Formula; System; Functional; Remark; Harmonic wavenumber [cm-1]; Anharmonic wavenumber (Morse estimate) [cm-1]; Harmonic wavenumber with D in place of H [cm-1]
(101)-oriented alpha-cristobalite SiO2 with 4.9 Q3 Si-OH surface sites per nm²; band of the O-H stretch of OH bonded to Ta (one mode per cell) at the reacting site after the step Ta-O-H* + HfCl4 → Ta-O-HfCl3* + HCl (earlier: TaCl5 binds at O-H and loses Cl as HCl, then H2O replaces the grafted group's Cl with OH, releasing HCl (four times)), lateral cell size 1.6 nm²; r2SCAN+rVV10; "such values missed their lab check in r2SCAN+rVV10; the product may have lower forms"; 3832; 3648; 2792